Calculated properties

amorphous SiO2 surface with 4.1 OH groups per nm², band of the N-C stretch of CH2 bonded to C and N (mixed with the N-C stretch of CH3 bonded to N; the higher in wavenumber of 2 such; one mode per cell) at the reacting site before the step (O)2Hf(NEtMe)2* + H2O → (O)2Hf(NEtMe)(OH)* + HNEtMe (earlier: Hf(NEtMe)4 binds at O-H and loses NEtMe as HNEtMe, then the grafted group loses NEtMe as HNEtMe to another O-H), A_cell = 1.5 nm² by r2SCAN+rVV10 (remark: one small patch, and a learned potential made the glass) -> mean bond length ⟨r⟩ of the stretching bonds 1.464 Å, longitudinal interatomic force constant (Cartesian IFC) of the bond 17.8 eV/Å², band composition (share of the assigned motion) 33 %